r²SCAN+rVV10 gives (O2)Bi2F6 [Cmce] an elastic constant C44 of 11.4 GPa, an elastic constant C55 of 14.2 GPa and an elastic constant C66 of 11.6 GPa.

r²SCAN+U predicts that Ni3PtO6 [P21/c] has a NN Ni–O separation of 1.87 Å and a NN Pt–O separation of 1.96 Å.

r²SCAN+rVV10 predicts that the 121Sb Mössbauer spectrum of La5Sb4As [I4/mmm] has an average Mössbauer isomer shift (IS) referenced to InSb of 1.03 mm/s.

DFT (r2SCAN) gives YSc4 [I4/mmm] a R at λ = 450 nm of 43 %, a R at λ = 550 nm of 46 %, a R at λ = 633 nm of 51 % and a R at λ = 650 nm of 52 %.

DFT (r2SCAN) gives NiPt2Zn4 [R-3m] a volume-normalized absorption cross section of a small nanosphere in water (400–700 nm) of 20 μm²/μm³ and a volume-normalized absorption cross section of a small nanosphere in water (700–1350 nm) of 4.3 μm²/μm³.

r²SCAN+rVV10 predicts that MgBi2 [I4/mmm] has a Re(ε) at 633 nm of -6.1 and an imaginary dielectric function ε_2(633 nm) of 13.

r²SCAN+rVV10 shifted to the HSE06 gap gives Ra2BiI [R-3m] a refractive index in the long-wavelength limit of 2.59, an ε_inf of 6.73, an index of refraction at 589 nm of 2.96, a long-wavelength refractive-index anisotropy of 0.064, a birefringence at a wavelength of 589 nm of 0.039 and a photon energy at which the direct absorption coefficient reaches 1 μm⁻¹ of 1.46 eV.

DFT (r2SCAN) predicts that Ti2MnFePt2Ga2 [P-4m2] has a saturation magnetisation μ_0M_s of 0.19 T and a spin polarisation at the Fermi level of -23 %.

DFT (r2SCAN) predicts that ordered Ba2Sn0.5Ge0.5 [C2/c] has a density of states at the Fermi level of 0.35 per eV per atom.

DFT (r2SCAN) predicts that Cs2TiF6 [P-3m1] has an electron density-of-states effective mass of 47 m0, an effective density of states in the conduction band at 300 K of 8.1e+21 cm^-3, a ΔE to next CB of 0.00 eV, a m_h* of 28 m0, a density of states effective mass of holes of 33 m0 and a valence-band effective DOS at 300 K of 4.8e+21 cm^-3.

r²SCAN+U predicts that BaSr2CoO5 [I4/mcm] has a highest spin moment in any atom-centred sphere of 2.94 μ_B.

r²SCAN+rVV10 shifted to the HSE06 gap predicts that C4H6F4Li2N2O11S4 [P-1] has a photon energy at which the direct absorption coefficient reaches 1 μm⁻¹ of 5.80 eV, a calculated energy difference ΔE (absorption onset minus band gap) of 0.49 eV, a photon energy at which the direct absorption coefficient reaches 10 μm⁻¹ of 6.13 eV, an α at 589 nm (direct transitions only) of 0.00 per μm and a theoretical maximum power conversion efficiency of a 0.5 μm thick solar cell from direct absorption of 0.0 %.

DFT (r2SCAN) predicts that LaAu2Al2 [I4/mmm] has a R at λ = 450 nm of 49 %, a R at λ = 550 nm of 57 %, a R at λ = 633 nm of 57 % and a R at λ = 650 nm of 57 %.

DFT (r2SCAN) predicts that Sc2ZrPd4Si4 [Immm] has a N_3d(E_F) of Sc in states/(eV·Sc atom) of 0.75, a N_4d(E_F) of Zr in states/(eV·Zr atom) of 1.34, a N_4d(E_F) of Pd in states/(eV·Pd atom) of 0.37 and a N_3p(E_F) of Si in states/(eV·Si atom) of 0.43.

r²SCAN+U gives CeIn2GaI6 [R3] an absolute value of the spin moment μ_S at the Ce site (SOC included) of 1.02 μ_B and a net spin magnetisation including spin-orbit coupling of 0.99 μB per formula unit.

DFT (r2SCAN) predicts that TlYMo2O8 [P-3m1] has a n(Mo 4d) per atom summed over filled states of 3.4, a barycentre of the filled part of the Mo 4d band referenced to the valence band edge E_v of -3.50 eV, a n(O 2p) per atom summed over filled states of 4.8 and a barycentre of the filled part of the O 2p band referenced to the valence band edge E_v of -1.78 eV.

r²SCAN+U gives MnBPO4(OH)2 [P3121] a bulk modulus of 89 GPa.

r²SCAN+rVV10 shifted to the HSE06 gap gives K3Y2BiS6 [C2/m] a photon energy at which the direct absorption coefficient reaches 1 μm⁻¹ of 3.89 eV, a calculated energy difference ΔE (absorption onset minus band gap) of 0.32 eV, a photon energy at which the direct absorption coefficient reaches 10 μm⁻¹ of 4.07 eV, an α at 589 nm (direct transitions only) of 0.00 per μm and a theoretical maximum power conversion efficiency of a 0.5 μm thick solar cell from direct absorption of 0.1 %.

DFT (r2SCAN) gives UAuGa [P63/mmc] a volume-normalized absorption cross section of a small nanosphere in water (400–700 nm) of 11 μm²/μm³ and a volume-normalized absorption cross section of a small nanosphere in water (700–1350 nm) of 3.4 μm²/μm³.

DFT (r2SCAN) predicts that CaNi5Zn7 [Imm2] has an average volume per atom of 13.5 Å3/atom.

DFT (r2SCAN) predicts that Ca2AgGa [Amm2] has a ⟨q_Bader⟩(Ca) of 1.33 e, a ⟨q_Bader⟩(Ag) of -1.37 e and a ⟨q_Bader⟩(Ga) of -1.30 e.

DFT (r2SCAN) predicts that Ta2Mo3 [R-3m] has a d_NN(Mo–Mo) of 2.73 Å and a NN Ta–Mo separation of 2.75 Å.

r²SCAN+rVV10 gives C15H17N3O2 [P-1] a n(N 2p) per atom summed over filled states of 3.2 and a barycentre of the filled part of the N 2p band referenced to the valence band edge E_v of -5.86 eV.

DFT (r2SCAN) gives SrMg2PtSi [I4mm] (remark: metallic, and in good metals electrons carry most of the heat) an electronic thermal conductivity LσT at 300 K (Wiedemann–Franz) of 55 W/m-K, a K/G of 2.04, a longitudinal acoustic velocity of 4.45 km s⁻¹, a transverse acoustic velocity of 2.43 km s⁻¹, an average sound velocity of 2.71 km s⁻¹, a Θ_D of 287 K and a κ_L,min of 0.66 W/m-K.

DFT (r2SCAN) predicts that Sr2CaPd4Ge3 [P-4m2] has a bulk modulus of 77 GPa.

DFT (r2SCAN) gives YOF (yttrium oxyfluoride) [Pnma] an electric field gradient (EFG) V_zz at fluorine nuclei of -1.18 ×10²¹ V/m² and an asymmetry parameter η of the F EFG tensor of 0.38.

DFT (r2SCAN) gives Ca3Ni4Zn2 [C2/m] a ρλ product along the least favorable axis of 23.5 ×10⁻¹⁶ Ω m².

DFT (r2SCAN) predicts that Sc2GeSe [R-3m] has a Re(ε) at 633 nm of 3.9 and an imaginary dielectric function ε_2(633 nm) of 14.

r²SCAN+rVV10 gives IBrCl2 [P-1] an effective mass of holes at an angle of 19° to [101] of 1.1 m0, an effective mass of holes at an angle of 14° to [1−1−1] of 2.9 m0 and a m_h* (26° from b*) of 6.1 m0.

DFT (r2SCAN) gives Ag2SnF7 [C2/c] a bulk modulus of 48 GPa.

hybrid DFT (HSE06) gives SrTmSi4N7 [P63mc] (remark: 4f levels left out) a calculated electronic band gap of 4.30 eV.

DFT (r2SCAN) predicts that TmFe2Ge2 [I4/mmm] has an electric field gradient (EFG) V_zz at iron nuclei of 0.01 ×10²¹ V/m², an electric field gradient (EFG) V_zz at germanium nuclei of 5.93 ×10²¹ V/m², an asymmetry parameter η of the Ge EFG tensor of 0.00, a magnitude of C_Q(Ge) of 28.1 MHz and a position of the highest-frequency peak in the germanium NQR spectrum of 4.69 MHz.